With ωB97M-V/SMD//B3LYP-D4, we obtain for the aqueous cleavage of the Zn-O bond of Zn(OH)(H2O)2-OZn(OH)(H2O)2 (a cluster model of an oxide of In, Ga, Zn or Sn, such as IGZO or ITO) by acid hydrolysis with H3O⁺ (3 further explicit waters, etchant at 1 mol/L, hydrolysis) (remark: this method missed its lab check; a structure keeps a stray imaginary mode; includes the metal's uptake of water; the metal may hold too few waters; forms with a further bridge, which can be much lower, were left out) a Gibbs energy of the reactant complex relative to the separated reactants (25 °C) of -47.0 kJ/mol. With PBEsol ΔSCF on r²SCAN+rVV10 geometries, we obtain for an F atom (bonded to C) of intact adsorbed CF3COOH on clean TiN(100) surface (coverage 0.86 per nm²) (remark: not checked against measurements; at best metastable, as a reacted form is lower; the hole is probably overscreened in this small cell) a core-level F 1s binding-energy shift (relative to F bonded to C in gaseous CF3COOH, after adding the adsorbate-free surface's work function) of -2.24 eV. Calculations on HfCl4 adsorbed on a full inhibitor layer of butanethiol (bound by BuSH + OH* → C4H9S* + H2O; 4.1 per nm²), less one molecule per cell, on amorphous MoO3 with 4.1 × 10¹⁴ OH/cm² (model of Mo native oxide) (1.46 nm² cell) with transition-state theory on optB88-vdW//r²SCAN+rVV10 (remark: not checked against measurements; one patch of a glass that a learned potential made; with estimated vibrations) yield a Arrhenius activation energy of molecular desorption (250 °C) of 1.34 eV, a log10 of the rate constant of molecular desorption in s⁻¹ (150 °C) of 1.8, a log10 of the rate constant of molecular desorption in s⁻¹ (250 °C) of 4.9 and a log10 of the rate constant of molecular desorption in s⁻¹ (350 °C) of 6.9. Calculations on the gas-phase dissociation InMe2(CF3)⁻ → InMe(CF3)⁻ + CH3 with ωB97M-V//ωB97X-D3(BJ) (remark: not checked against measurements) yield a dissociation energy at 0 K of 1.59 eV. Calculations on the etch step HBr(g) → Br (on 1 Hf) + H (on 1 O) (HBr splitting its H-Br bond, starting over Hf and O) on hydroxylated monoclinic HfO2(-111) with 2.3 terminal OH, 2.3 bridging OH and 2.3 H2O per nm² (1.31 nm² cell) with HSE06-D3(BJ)//r²SCAN+rVV10 (remark: not checked against measurements) yield a reaction energy (from the separated reactants to the product) of -1.73 eV and an energy of the same dissociation (from the separated reactants to its lowest product found, which may be bonded otherwise than in the equation) of -1.81 eV. Calculations on interstitial O paired with Cu substituting for Al in Al (Fm-3m) (108-site supercell, 3.33 Å apart, sharing 2 host neighbours, O beside 4 Al) with PBEsol on rescaled r²SCAN geometries (remark: not checked against measurements; takes r2SCAN's k-mesh correction, which is too large for this functional; may not be converged with the k-mesh) yield a binding energy (positive if they attract) of 0.039 eV. Calculations on monoclinic (P21/c) ZrO2 with Gd on 6.25% of the cation sites and Nb on 6.25% of the cation sites (stress-free, one quasi-random Zr28Gd2Nb2O64 cell) with r²SCAN+rVV10 (remark: not checked against measurements) yield a mean optical permittivity of 4.96. With r2SCAN, we obtain for interstitial N in diamond cubic Si (Fd-3m) (charge -1, C2 symmetry, atom: the defect's N, with 2 Si as neighbours) a single-atom (Einstein) wavenumber (stiffest axis, with all other atoms held) of 1096 cm-1, a single-atom (Einstein) wavenumber (middle axis, with all other atoms held) of 350 cm-1 and a single-atom (Einstein) wavenumber (softest axis, with all other atoms held) of 119 cm-1. With ωB97M-V/SMD//B3LYP-D4, we obtain for aqueous-phase scission of the tin–oxygen bond in Sn(OH)3-OSn(OH)3 (a molecular model for SnO2) by the Cl⁻ ion (3 further explicit waters, etchant at 1 mol/L, a path on which the metal first binds the new group) (remark: this method missed its lab check; includes the metal's uptake of water; the metal may hold too few waters; forms with a further bridge, which can be much lower, were left out) an electronic energy of the reactant complex relative to the separated reactants of -158.9 kJ/mol, an electronic energy of the first transition state relative to the separated reactants (Sn-Cl forms) of -137.9 kJ/mol, an electronic energy of the intermediate relative to the separated reactants (with the bond whole and a new group other than water on the metal) of -183.2 kJ/mol, an electronic energy of the second transition state relative to the separated reactants (Sn-O breaks) of -138.4 kJ/mol and an electronic energy of the product complex relative to the separated reactants of -141.4 kJ/mol. Calculations on the reaction NH* + O* → OH* + N* on Ir(111) with harmonic transition-state theory on RPBE//rev-vdW-DF2 yield a log10 of the forward rate constant in s⁻¹ (200 °C, per site at unit coverages) of -2.0, a log10 of the forward rate constant in s⁻¹ (300 °C, per site at unit coverages) of 0.7, a log10 of the forward rate constant in s⁻¹ (400 °C, per site at unit coverages) of 2.6 and a log10 of the backward rate constant in s⁻¹ (300 °C, per site at unit coverages) of 3.9. With CCSD(T)//PBE0-D3(BJ), we obtain for the gas-phase reaction GeH3(CF3) → GeH2 + CHF3 (remark: the same calculation in ωB97M-V missed its lab check) an activation enthalpy at 298 K (one step) of 250.4 kJ/mol. With r²SCAN on HSE06 geometries, we obtain for an interstitial Ta atom in beta-Si3N4 (charge 0, spin 1/2, about S6 symmetry, nucleus: N with 3 Si at 1.75 to 1.76 Å and 1 Ta at 2.44 Å, 2.44 Å from the atom with the most spin, mean of 6 alike) (remark: in a test radical the isotropic part was over 25% off the all-electron value) an isotropic ¹⁴N hyperfine coupling a of -0.38 MHz and an axial ¹⁴N hyperfine coupling b (A∥ = a + 2b) of 0.24 MHz. Calculations on the unimolecular decomposition of IF4(g) to IF3(g) and F(g) with B2GP-PLYP-D3(BJ)//ωB97X-D3(BJ) (remark: not checked against measurements) yield a bond dissociation energy at 0 K of 1.82 eV. Calculations on an isolated pair of neutral Be and O atoms (lowest electronic state found, positive if the O end is positive) with scalar-relativistic r²SCAN yield a dipole moment (0.05 Å apart) of 0.26 D, a dipole moment (0.07 Å apart) of 0.45 D, a dipole moment (0.1 Å apart) of 0.53 D, a dipole moment (0.125 Å apart) of 0.40 D, a dipole moment (0.15 Å apart) of 1.26 D and a dipole moment (0.2 Å apart) of 5.68 D. Calculations on the band of the Si-H stretch of SiH bonded to two Ge (one mode per cell) at the reacting site after the step H* + H* → H2(g) (with both atoms from the first of two neighbouring top atoms that aren't dimerised (SiH-H and SiH-H); each site atom also has an outer H) on H-covered Ge(001)-2×1, with its top layer of Si (2.6 nm² cell) with PBEsol (remark: the product may have lower forms) yield a mean length of the stretching bonds of 1.507 Å. Calculations on the reaction Si-CH3 + H2O → Si-OH + CH4 of one molecule with one Si-CH3 bond in hydrogenated amorphous silicon-carbon alloy (a-SiC:H) with 42 at.% H (model composition Si40C44H60) (at one 1.89 Å bond picked for a low product, with the attacked Si bonded to 3 C and 1 Si, and the leaving C to 3 H and 1 Si at angles of 107°, 107° and 119° to the bond) with transition-state theory on r²SCAN+rVV10 (remark: not checked against measurements; the glass is a bond-switching model; no tunnelling or back reaction) yield a log10 of the prefactor in s⁻¹ (including the zero-point term, 900 °C) of 13.9.